DFT results

Measurements on AlTaO4 (alumotantite, Pbcn) at ambient pressure find a density of 7.47 g/cm³. Within DFT-PBEsol, AlTaO4 (space group P2/c) (at 3 GPa) is found to have a mass per unit volume of 7.580 g cm⁻³, an average nearest-neighbor distance ⟨dNN⟩ of 1.892 angstrom and a d_min(Al–any atom) of 1.882 angstrom.
Within DFT-PBEsol, AlPd2Mn (space group I4/mmm) (remark: not the ground state) is found to have a mass per unit volume of 8.647 g cm⁻³, an average nearest-neighbor distance ⟨dNN⟩ of 2.639 angstrom, an a-axis length of 4.324 angstrom, a lattice parameter c of 6.056 angstrom and an average distance from the Pd site to its 8 nearest neighbors of 2.639 angstrom.
As measured, Ta (Im-3m) has a density of 16.6 g/cm³ (cubic) and a = 3.303 Å (body-centered cubic, 293 K). bcc tantalum metal was studied in DFT (LDA), where its mass per unit volume equals 17.37 g cm⁻³, its average nearest-neighbor distance ⟨dNN⟩ equals 2.822 angstrom, its a-axis length equals 3.258 angstrom and its average distance from the Ta site to its 8 nearest neighbors equals 2.822 angstrom.
Within DFT-PBEsol, PtCo2Si6 (space group P-3m1) is found to have a mass per unit volume of 6.550 g cm⁻³, an average nearest-neighbor distance ⟨dNN⟩ of 2.291 angstrom, an a-axis length of 3.828 angstrom, a lattice parameter c of 9.618 angstrom and an average distance from the Pt site to its 8 nearest neighbors of 2.476 angstrom.
Within DFT-r2SCAN, Y4PO4I (space group C2/m) is found to have a mass per unit volume of 5.223 g cm⁻³, an average nearest-neighbor distance ⟨dNN⟩ of 2.398 angstrom, an a-axis length of 12.65 angstrom, a lattice parameter b of 3.856 angstrom, a lattice parameter c of 7.812 angstrom and an angle between the a and c axes of the conventional cell of 105.4 degrees.
ordered Cd0.2Hg0.8Se (space group I-4m2) was studied in DFT-PBE, where its mass per unit volume equals 7.100 g cm⁻³, its average nearest-neighbor distance ⟨dNN⟩ equals 2.707 angstrom, its a-axis length equals 4.432 angstrom, its lattice parameter c equals 31.19 angstrom and its average distance from the Se site to its 4 nearest neighbors equals 2.710 angstrom.
Pb3SnO4 (space group I4mm) was studied in rev-vdW-DF2, where its mass per unit volume equals 8.412 g cm⁻³, its average nearest-neighbor distance ⟨dNN⟩ equals 2.267 angstrom, its a-axis length equals 5.625 angstrom and its lattice parameter c equals 20.07 angstrom.
Within PBE+D3(BJ), WSnS2Se2 (space group P-6m2) is found to have a mass per unit volume of 6.981 g cm⁻³, an average nearest-neighbor distance ⟨dNN⟩ of 2.569 angstrom, an a-axis length of 3.434 angstrom, a lattice parameter c of 12.22 angstrom and an average distance from the Sn site to its 6 nearest neighbors of 2.570 angstrom.